YAlO3 (yttrium orthoaluminate) (#74), neutral yttrium vacancy (V_Y), 40-site supercell, all Δμ = 0 relative to the elemental phases
functional: SevenNet-0+D3(BJ) (machine-learned potential)
energy of formation: 12.20 eV

ordered Nb0.5Ta0.5C (#123), (110) face, 11.1-Å-thick slab
functional: revPBE
DOS within ~0.2 eV of EF: 0.349 states/eV per atom

CuBiSeO (#129), (100) face, 4.0-Å-thick slab
functional: PBE+D3
E_vac − E_CBM: 3.58 eV

RhLi4H4 (#87), (001) face, 8.1-Å-thick slab
functional: PBE+rVV10L
remark: doubtful: it includes the strain energy of another functional's geometry
surface energy per unit area: 0.75 J m⁻²

ordered In0.2Al0.8P0.4As0.6 (#160), (11-20) face, 8.0-Å-thick slab
functional: PBE
remark: doubtful: it includes the strain energy of another functional's geometry
surface energy per unit area: 0.65 J m⁻²

BaAsBr (Cc)
functional: PBEsol
minimum atomic pair distance r_min: 2.741 Å

alpha-aluminum hydride, (11-20) face, 6.6-Å-thick slab
functional: PBEsol
E_vac − E_CBM: 4.01 eV

CoTiGe2Si2 (#160), neutral titanium self-interstitial (Ti_i), 24-atom host supercell
functional: optB88-vdW
DOS within ~0.4 eV of EF: 0.489 states/eV per atom

LaNaOSe (#160), (11-20) face, 12.0-Å-thick slab
functional: HSE06@PBE
theoretical minimum vertical band gap: 2.618 eV

CuAu2 (#164), (0001) face, 13.3-Å-thick slab
functional: PBEsol
DOS within ~0.2 eV of EF: 0.291 states/eV per atom

ZrSeTe (#156), two-dimensional (2D) nanosheet, 1L nanosheet
functional: optB86b-vdW
work function Φ: 5.03 eV

ordered Ga0.4Al0.6P0.4As0.6 (#8), (010) face, 4.0-Å-thick slab
functional: LDA
ionization potential: 5.66 eV

Bi3SbSe2Te4 (#8), neutral selenium vacancy (V_Se) (site 1 of 2), 30-site supercell, all Δμ = 0 relative to the elemental phases
functional: PET-MAD-S 1.6 (machine-learned potential)
remark: doubtful: it includes the strain energy of another functional's geometry
energy of formation: 1.66 eV

La5Ca (#12), (010) face, 5.6-Å-thick slab
functional: PBEsol
surface energy per unit area: 1.06 J m⁻²

InCu2LaO4 (#12), nitrogen dopant on an oxygen site (N_O) (2-fold site), +2% biaxial strain in the (001) plane (indexed on the ordered cell), 6.25% N doping
functional: HSEsol
remark: doubtful
theoretical largest Eg near the Fermi energy: 1.450 eV

Y2Sc3N5 (I4/mmm)
functional: PBEsol
remark: without LO-TO splitting
top zone-centre optical mode: 628 1/cm

clausthalite (lead selenide), (001) face, 12.2-Å-thick slab
functional: PW91
surface energy per unit area: 0.17 J m⁻²

CuPt-ordered In0.5Ga0.5As, (11-20) face, 6.2-Å-thick slab
functional: r²SCAN
ionization potential: 5.20 eV

β-H2CdO2, neutral cadmium vacancy (V_Cd), -1.6% biaxial strain in the (0001) plane of the ordered structure, 45-atom supercell
functional: PBE+D3(BJ)
total spin moment ms of the cell: 1.997 Bohr magnetons
largest local magnetic moment (spin contribution): 0.070 Bohr magnetons

Cd3SSeTe (#156)
functional: PBE
E_form: -0.54 eV/atom

cubic rubidium selenide, (110) face, 11.5-Å-thick slab
functional: r²SCAN+D3(BJ)-ATM
E_vac − E_CBM: 1.41 eV

MgV2O6 (magnesium metavanadate) (#12), neutral oxygen vacancy (Vac_O) (2-fold site), 27-site supercell, all Δμ = 0 relative to the elemental phases
functional: r²SCAN
energy of formation: 4.39 eV

Al3Pt2 (#164)
functional: r²SCAN
DOS within ~0.4 eV of EF: 0.174 states/eV per atom

ordered ZnSe0.5Te0.5 (#156), (11-20) face, 6.2-Å-thick slab
functional: HSE06@PBE
theoretical energy gap: 2.95 eV
experiment: bulk ZnSe0.5Te0.5 (alloy, F-43m): band gap 2.12 eV

fluorite-type barium fluoride, neutral fluorine vacancy (V_F), supercell size: 24 atoms, chemical potential limit: Ba-rich
functional: PBEsol
remark: doubtful: it includes the strain energy of another functional's geometry
energy of formation: 0.53 eV

Lu2AlGaB8 (Amm2), (010) surface, 13.8 Å film
functional: r²SCAN
average nearest-neighbour interatomic distance: 1.960 Å
separation of the film's two opposite outermost atomic planes: 12.83 Å
minimum atomic pair distance r_min: 1.707 Å

Al3Zr4 (#65), neutral zirconium vacancy (V_Zr) (8-fold site), 28-atom host supercell
functional: PBE
DOS within ~0.4 eV of EF: 0.706 states/eV per atom

ordered Mg2Si0.5Ge0.5 (#123)
functional: PBE0
theoretical largest Eg near the Fermi energy: 1.110 eV
theoretical HOMO-LUMO gap: 1.110 eV

ordered W0.5Mo0.5Te2 (#51), two-dimensional (2D) nanosheet, 2-layer stack
functional: PBEsol
ionization potential: 4.80 eV

Li2TaNbO6 (R-3), (11-20) surface, 10.3 Å film
functional: PBEsol
ionization potential: 7.03 eV

KTlTiF6 (P3m1)
functional: SevenNet-0 (machine-learned potential)
E_form: -3.00 eV/atom

ZnSiN2 (zinc silicon nitride) (#156), neutral copper in an interstitial position (Cu_i), 36-atom host supercell
functional: PBEsol
largest atomic shift in the host crystal: 2.004 Å